Simulation summary

We ran r2SCAN meta-GGA on o-ZrO₂ (Pca2₁, polar) with 1.56% of O sites vacant and uncompensated (lattice-matched to the (111) plane of the polar phase at +2% biaxial strain, in its own lowest-energy orientation, Zr₃₂O₆₃ supercell) (remark: not checked against measurements) and found that its energy relative to the polar o-phase (Pca2_1) film is 0.0 meV per formula unit.
When (Y, Ta) co-doped monoclinic HfO₂ (P21/c) with 6.25% Y and 6.25% Ta on the cation sites (ε_xx = ε_yy = +2% referred to the polar phase's (001) plane, this phase's own lowest-energy orientation, one SQS realization, Hf₂₈Y₂Ta₂O₆₄) is calculated with HSE06 on r2SCAN+rVV10 geometries (remark: not checked against measurements), the energy relative to the polar o-phase (Pca2_1) film is -87.7 meV per formula unit.
When yttrium- and niobium-codoped HfO₂, space group Pbcn (No. 60), cation-site fractions 6.25% Y and 6.25% Nb (ε_xx = ε_yy = -2% referred to the polar phase's (001) plane, this phase's own lowest-energy orientation, one SQS realization, Hf₂₈Y₂Nb₂O₆₄) is calculated with HSE06 on r2SCAN+rVV10 geometries (remark: not checked against measurements), the energy relative to the polar o-phase (Pca2_1) film is -47.4 meV per formula unit.
We ran r2SCAN+rVV10 on polar orthorhombic (Pca21) HfO2 with Mg on 3.12% of the cation sites and compensating vacancies on 1.56% of the O sites (clamped to the polar phase's (001) plane at +2% biaxial strain, in its own lowest orientation, one quasi-random Hf31MgO63 cell) (remark: not checked against measurements) and found that its energy relative to the polar o-phase (Pca2_1) film is -15.5 meV per formula unit.